Compound; Symmetry; System; Method; Remark; Result
hydroxylated monoclinic HfO2(-111), with 2.3 terminal OH and 2.3 bridging OH per nm²; -; C atom (bonded to 3 H and C) of intact adsorbed RuCpEt(CO)2, coverage 0.76 per nm²; HSE06 ΔSCF on r²SCAN+rVV10 geometries; its lab check passed, but had no case like this; core-level C 1s binding energy (from the vacuum level of the adsorbate-free surface, calibrated to one measured line) 289.70 eV
rutile titanium dioxide; P4₂/mnm, tetragonal; Rh incorporated on the Ti sublattice, charge +1, spin 1, about Cs symmetry, nucleus: Rh with 6 O at 1.82 to 1.99 Å, part of the defect and with the most spin; r²SCAN on HSE06 geometries; "transition-metal guests' couplings missed their lab check; the orbital term is left out, and may be large"; "isotropic ¹⁰³Rh hyperfine coupling a 33.8 MHz; axial ¹⁰³Rh hyperfine coupling b (A∥ = a + 2b) -9.03 MHz"
amorphous In-Zn-O with In:Zn = 2:1; -; O atom (neighbours Zn at 1.94 Å (which has 4 O), In at 2.09 Å (6 O), In at 2.27 Å (6 O), In at 2.30 Å (6 O)), defect-free quenched configuration #3; LAK ΔSCF on r²SCAN geometries; "not checked against measurements; a learned potential made the glass"; core-level O 1s binding-energy shift (relative to its element's mean in the defect-free film) -0.10 eV
one H-for-Si substitution 0.5 Å deep in tetragonal MoSi₂(112) with Si termination; -; H sitting off-center within the vacancy, E_f of the vacancy included; BEEF-vdW on rescaled rev-vdW-DF2 geometries; the same calculation in rev-vdW-DF2 missed its lab check on pure metals; "substitution energy (H taken from gaseous ½ H2, Si returned to solid Si) 0.89 eV; segregation energy (from the like site 4.4 Å deep, negative if this site is favored) -1.74 eV"
amorphous In-Zn oxide (In:Zn = 5:1); -; "O atom (neighbours In at 2.07 Å (which has 5 O), In at 2.15 Å (6 O), In at 2.18 Å (6 O); 2.62 Å from the defect) at an O vacancy holding one H (charge -1; as H on metal; the missing O was bonded to 4 In; nearest metals In at 1.7 Å, In at 2.4 Å, In at 2.4 Å, In at 2.8 Å and Zn at 3.4 Å)"; LAK on r²SCAN geometries; "such values missed their lab check; a learned potential made the glass; metals trap two of the electrons, and in HSE06 such forms are almost never as stable as charge +1"; "quadrupole coupling C_Q of ¹⁷O 1.85 MHz; field-gradient asymmetry η 0.81"
amorphous LaAlO3; -; reaction Al-O + HF → Al-F + H-O of one molecule with one Al-O bond, at one 1.76 Å bond picked for a low product, with the attacked Al bonded to 4 O, and the leaving O to 2 Al and 1 La at angles of 95° and 121° to the bond, in the product; r²SCAN+rVV10; "a learned potential made the glass; other bonds change too; the molecule falls apart with no barrier; the attacked bond doesn't fully break"; "distance from the attacked Al to the leaving O 1.96 Å; distance from the attacked Al to the molecule's F 1.81 Å; distance from the molecule's F to the transferred H 2.58 Å; distance from the leaving O to the transferred H 1.02 Å"
amorphous Na2Si2O5; -; one triplet O2 molecule; r²SCAN on r²SCAN+rVV10 geometries; "not checked against measurements; a learned potential made the glass; the search can miss sites where the gas takes an electron or reacts; in some cells a lower path may be missing, or one of the path's saddles is unconfirmed, so the barrier may be too low"; "barrier to permeation (highest point of the easiest path through the glass, relative to the free gas, median over 5 cells) 1.47 eV; barrier to diffusion (highest point of the easiest path through the glass, relative to the lowest site, median over 5 cells) 1.29 eV"
SiI₃OCH₃* → CH₃O* + SiI₃* on HfSi(210) (Si-term., b < c < a); -; -; r²SCAN+rVV10//rev-vdW-DF2; "not checked against measurements; an adsorbate has partly split"; reaction energy (each species adsorbed separately) -0.55 eV